transition-state theory on r2SCAN+rVV10 run on amorphous Al2O3 with 7.2×10¹⁴ OH/cm², reaction O-H* + MoCp2H2 → O-MoH2(C5H5)* + CpH (MoCp2H2 = bis(cyclopentadienyl)dihydridomolybdenum), A = 1.11 nm², P = 10 Pa (remark: not checked against measurements; one patch of a glass that a learned potential made; the slab has a lower form) finished: −kB d ln k_des/d(1/T) of the gaseous product at 250 °C = 0.57 eV, log10(ν_des / s⁻¹) of the gaseous product at 250 °C = 17.8, base-10 logarithm of the product desorption rate constant in s⁻¹ at 250 °C = 12.3
transition-state theory on HSE06-D3(BJ)//r2SCAN+rVV10 run on amorphous Si3N4 with 4.3 NH2 and 4.3 NH per nm², carrying the product of N-H* + Ru(C6H6)(chd) → N-Ru(C6H6)(chd·H)*, reaction Ru(C6H6)(chd·H)* + H2 → Ru(chd·H)(H2)* + C6H6 (with the co-reactant's H-H bond parted), A = 1.16 nm², P = 10 Pa (remark: not checked against measurements; its edge-sharing tetrahedra may be unusually reactive; one patch of a glass that a learned potential made; the precursor's own reaction is doubtful; the slab has a lower form) finished: −kB d ln k_des/d(1/T) of the gaseous product at 250 °C = 0.90 eV, base-10 logarithm of the product desorption rate constant in s⁻¹ at 250 °C = 7.7
transition-state theory on HSE06-D3(BJ)//r2SCAN+rVV10 run on amorphous SiO2 with 4.1×10¹⁴ OH/cm², reaction [C4H10O3P]* + Mo(CO)6 → [C4H10O3P]Mo(CO)5* + CO at a full inhibitor layer of butylphosphonic acid (bound by BuPO3H2 + OH* → PC4H10O3* + H2O; 3.4 per nm²), less one molecule per cell,, A = 1.45 nm², P = 10 Pa (remark: not checked against measurements; one patch of a glass that a learned potential made; the separated products may be too high; the slab has a lower form; with estimated vibrations) finished: −kB d ln k_des/d(1/T) of the gaseous product at 250 °C = 0.10 eV, base-10 logarithm of the product desorption rate constant in s⁻¹ at 250 °C = 12.5
transition-state theory on HSE06-D3(BJ)//r2SCAN+rVV10 run on amorphous HfO2 with 6.7 OH per nm², reaction [C6H6N]* + Hf(MeCp)2Me2 → Me* + [C6H6N]Hf(MeCp)2Me (Hf(MeCp)2Me2 = dimethylbis(methylcyclopentadienyl)hafnium) at a full inhibitor layer of aniline (bound by aniline + OH* → C6H6N* + H2O; 4.2 per nm²), 1.19 nm² cell, gas at 10 Pa (remark: not checked against measurements; one patch of a glass that a learned potential made; with estimated vibrations) finished: −kB d ln k_des/d(1/T) of the gaseous product at 250 °C = 1.21 eV, base-10 logarithm of the product desorption rate constant in s⁻¹ at 250 °C = 8.2
transition-state theory on optB88-vdW//r2SCAN+rVV10 run on amorphous TiO2 with 4.1×10¹⁴ OH/cm², reaction [C5H13O2Si]* + Ru(tmm)(CO)3 → [C5H13O2Si]Ru(tmm)(CO)2* + CO (Ru(tmm)(CO)3 = tricarbonyl(trimethylenemethane)ruthenium) at a full inhibitor layer of trimethoxy(propyl)silane (bound by Si(nPr)(OMe)3 + H* → SiC5H13O2* + CH4O; 2.0 per nm²), A = 1.46 nm², P = 10 Pa (remark: not checked against measurements; one patch of a glass that a learned potential made; with estimated vibrations) finished: −kB d ln k_des/d(1/T) of the gaseous product at 250 °C = 0.25 eV, base-10 logarithm of the product desorption rate constant in s⁻¹ at 250 °C = 11.9